DFT results

When CuO2Zn in P-4m2 (biaxial ε∥ = +3%, (001) plane) is calculated with PET-OMat-S (machine-learned potential), the cell volume per atom is 12.0 Å3/atom.

When BaHfInSi2 in Cmmm is calculated with PET-OMAD-S (machine-learned potential), the formation energy is -0.30 eV per atom.